crystal; symmetry; case; functional; remark; result
α-Al2O3; -; iron dopant on an aluminum site; DD-RSH-CAM; -; "nearest-neighbour distance dNN of Fe (neighbour: O), charge +3 1.85 angstrom; Fe off-site displacement, q = +3 0.16 angstrom; nearest-neighbour distance dNN of Fe (neighbour: O), charge +2 1.85 angstrom; Fe off-site displacement, q = +2 0.19 angstrom; nearest-neighbour distance dNN of Fe (neighbour: O), charge +1 1.86 angstrom; Fe off-site displacement, q = +1 0.13 angstrom"
tetragonal PbTiO3; P4mm; interstitial Fe; DD-RSH-CAM; this charge state isn't settled; "nearest-neighbour distance dNN of Fe (neighbour: O), charge +3 1.89 angstrom; nearest-neighbour distance dNN of Fe (neighbour: O), charge +2 1.93 angstrom; nearest-neighbour distance dNN of Fe (neighbour: O), charge +1 1.93 angstrom; nearest-neighbour distance dNN of Fe (neighbour: O), charge 0 1.98 angstrom"
rhombohedral BaTiO3; No. 160; iron dopant on a barium site; hybrid DFT (HSE06); -; "nearest-neighbour distance dNN of Fe (neighbour: O), charge +2 1.80 angstrom; Fe off-site displacement, q = +2 1.37 angstrom; nearest-neighbour distance dNN of Fe (neighbour: O), charge +1 1.85 angstrom; Fe off-site displacement, q = +1 1.44 angstrom; nearest-neighbour distance dNN of Fe (neighbour: O), charge 0 2.05 angstrom; Fe off-site displacement, q = 0 1.12 angstrom"
beta-Ga2O3; C2/m; interstitial Fe; hybrid DFT (HSE06); -; "nearest-neighbour distance dNN of Fe (neighbour: O), charge +4 1.86 angstrom; nearest-neighbour distance dNN of Fe (neighbour: O), charge +3 1.85 angstrom; nearest-neighbour distance dNN of Fe (neighbour: O), charge +2 1.78 angstrom; nearest-neighbour distance dNN of Fe (neighbour: O), charge +1 1.82 angstrom"